DFT results

[ωB97M-V//PBE0-D3(BJ)] gas-phase reaction Ti(OiPr)4 + H2 → TiH(OiPr)3 + iPrOH (remark: not checked against measurements): ΔH(298 K) of reaction = 136.4 kJ mol⁻¹, G(products) − G(reactants) at 298 K and 1 bar = 112 kJ mol⁻¹, G(products) − G(reactants) at 500 K and 1 bar = 94 kJ mol⁻¹, G(products) − G(reactants) at 700 K and 1 bar = 76 kJ mol⁻¹
[ωB97M(2)//PBE0-D3(BJ)] gas-phase reaction SnH3(iBu) → SnH4 + Me2C=CH2 (remark: not checked against measurements): ΔH(298 K) of reaction = 87.9 kJ mol⁻¹
[ωB97M-V//ωB97X-D3(BJ)] gas-phase conversion of Ni(CH2CHCH2)2 to Ni(CH2CHCH2)(SiH3) via silylation by SiH4 with release of CH3CHCH2 (remark: not checked against measurements): molar reaction enthalpy ΔrH at T = 298 K = 94.3 kJ mol⁻¹, Gibbs free energy of the products relative to the reactants at 100 °C and 1 bar = 69.8 kJ mol⁻¹, Gibbs free energy of the products relative to the reactants at 200 °C and 1 bar = 63.4 kJ mol⁻¹, Gibbs free energy of the products relative to the reactants at 300 °C and 1 bar = 57.1 kJ mol⁻¹, Gibbs free energy of the products relative to the reactants at 400 °C and 1 bar = 50.9 kJ mol⁻¹
[r2SCAN+rVV10//PBE0-D3(BJ)] gas-phase reaction RhH(PF3)4 → Rh(PF3)4 + H (remark: not checked against measurements): enthalpy change for the reaction at 298 K = 309.7 kJ mol⁻¹
[PW6B95-D3(BJ)//ωB97X-D3(BJ)] Ni(CO)3 + H2O → NiH(OH)(CO)3 (gas phase, oxidative addition) (remark: the same calculation in ωB97M-V missed its lab check on transition metals' reaction enthalpies): molar reaction enthalpy ΔrH at T = 298 K = 141.4 kJ mol⁻¹
[r2SCAN-D4//PBE0-D3(BJ)] gas-phase reaction SiH3(nBu) → SiH2 + butane: ΔH(298 K) of reaction = 239.5 kJ mol⁻¹
[PBE0-D3(BJ)//ωB97X-D3(BJ)] W(CO)5 + HI → WHI(CO)5 (gas phase, oxidative addition) (remark: the same calculation in ωB97M-V missed its lab check on transition metals' reaction enthalpies): molar reaction enthalpy ΔrH at T = 298 K = -126.3 kJ mol⁻¹
[PBE0-D3(BJ)//ωB97X-D3(BJ)] the gas-phase oxidative addition Ru(chd)(CO)2 + SiH4 → RuH(SiH3)(chd)(CO)2, chd: 1,3-cyclohexadiene (remark: the same calculation in ωB97M-V missed its lab check on transition metals' reaction enthalpies; the bond is only partly broken in the product): molar reaction enthalpy ΔrH at T = 298 K = -110.9 kJ mol⁻¹
[CCSD(T)//PBE0-D3(BJ)] gas-phase reaction ZnH2 + NH3 → ZnH(NH2) + H2 (remark: not checked against measurements): ΔH(298 K) of reaction = -18.2 kJ mol⁻¹
[ωB97M-V//ωB97X-D3(BJ)] the gas-phase ligand exchange WF6 + Al(CH3)2Cl → WClF5 + Al(CH3)2F (remark: not checked against measurements): molar reaction enthalpy ΔrH at T = 298 K = 19.4 kJ mol⁻¹, Gibbs free energy of the products relative to the reactants at 100 °C and 1 bar = 13.2 kJ mol⁻¹, Gibbs free energy of the products relative to the reactants at 200 °C and 1 bar = 11.6 kJ mol⁻¹, Gibbs free energy of the products relative to the reactants at 300 °C and 1 bar = 9.9 kJ mol⁻¹, Gibbs free energy of the products relative to the reactants at 400 °C and 1 bar = 8.3 kJ mol⁻¹
[r2SCAN+rVV10//PBE0-D3(BJ)] the gas-phase reaction PtF6 → PtF5 + F (remark: not checked against measurements; spin-orbit coupling is treated only roughly): enthalpy change for the reaction at 298 K = 275.6 kJ mol⁻¹
[CCSD(T)//ωB97X-D3(BJ)] the gas-phase protolysis MoOCl3 + HI → MoOCl2I + HCl (remark: the same calculation in ωB97M-V missed its lab check on transition metals' reaction enthalpies): molar reaction enthalpy ΔrH at T = 298 K = -17.6 kJ mol⁻¹
[CCSD(T)//PBE0-D3(BJ)] gas-phase reaction AuMe3(PMe3) + NH3 → AuMe2(NH2)(PMe3) + CH4 (remark: not checked against measurements): ΔH(298 K) of reaction = -6.9 kJ mol⁻¹
[ωB97M(2)//PBE0-D3(BJ)] gas-phase reaction Ir(CH2CHCHCH2)Cp → Ir(CH2CHCHCH)Cp + H (remark: not checked against measurements): enthalpy change for the reaction at 298 K = 415.1 kJ mol⁻¹
[r2SCAN-D4//PBE0-D3(BJ)] gas-phase reaction AsH2(OEt) → AsH + EtOH (remark: not checked against measurements): ΔH(298 K) of reaction = 137.4 kJ mol⁻¹
[ωB97M-V//PBE0-D3(BJ)] gas-phase reaction CH3C(CH3)2CH3 → CH3C(CH2)(CH3)CH3 + H (remark: not checked against measurements): enthalpy change for the reaction at 298 K = 429.0 kJ mol⁻¹
[CCSD(T)//ωB97X-D3(BJ)] gas-phase ligand-exchange reaction SiBr4 + BH3 → SiHBr3 + BH2Br (remark: not checked against measurements): molar reaction enthalpy ΔrH at T = 298 K = -11.3 kJ mol⁻¹
[ωB97M-V//PBE0-D3(BJ)] gas-phase reaction Ir(hfac)(CO)2 + H2 → IrH(CO)2 + Hhfac, hfac: hexafluoroacetylacetonato (remark: not checked against measurements): ΔH(298 K) of reaction = 186.7 kJ mol⁻¹, G(products) − G(reactants) at 298 K and 1 bar = 159 kJ mol⁻¹, G(products) − G(reactants) at 500 K and 1 bar = 139 kJ mol⁻¹, G(products) − G(reactants) at 700 K and 1 bar = 120 kJ mol⁻¹
[ωB97M-V//ωB97X-D3(BJ)] gas-phase ligand exchange RuCp2 + AlH3 → RuHCp + AlH2Cp (remark: not checked against measurements): molar reaction enthalpy ΔrH at T = 298 K = 276.6 kJ mol⁻¹, Gibbs free energy of the products relative to the reactants at 100 °C and 1 bar = 247.7 kJ mol⁻¹, Gibbs free energy of the products relative to the reactants at 200 °C and 1 bar = 240.2 kJ mol⁻¹, Gibbs free energy of the products relative to the reactants at 300 °C and 1 bar = 232.8 kJ mol⁻¹, Gibbs free energy of the products relative to the reactants at 400 °C and 1 bar = 225.4 kJ mol⁻¹
[PBE0-D3(BJ)] the gas-phase reaction Cu(Me-amd) → CuH + CH3NC(CH3)NCH2, Me-amd: N,N'-dimethylacetamidinate (remark: not checked against measurements): enthalpy change for the reaction at 298 K = 168.4 kJ mol⁻¹, ΔrS(298 K, 1 bar) = 147 J/(mol K)
[r2SCAN-D4//PBE0-D3(BJ)] the gas-phase reaction Rh(MeCp)(chd) + NH3 → Rh(NH2)(chd) + MeCpH, chd: 1,3-cyclohexadiene (remark: not checked against measurements): ΔH(298 K) of reaction = 190.8 kJ mol⁻¹
[PBE0-D3(BJ)//ωB97X-D3(BJ)] the gas-phase ligand exchange NbF5 + AlH3 → NbHF4 + AlH2F (remark: not checked against measurements): molar reaction enthalpy ΔrH at T = 298 K = -24.7 kJ mol⁻¹
[ωB97M-V//PBE0-D3(BJ)] the gas-phase reaction Pt(CH3)2(cod) → Pt(CH3)2 + cod, cod: 1,5-cyclooctadiene (remark: not checked against measurements): enthalpy change for the reaction at 298 K = 233.9 kJ mol⁻¹
[optB88-vdW//PBE0-D3(BJ)] the gas-phase reaction SiH3Cl → SiH3 + Cl (remark: not checked against measurements): enthalpy change for the reaction at 298 K = 439.1 kJ mol⁻¹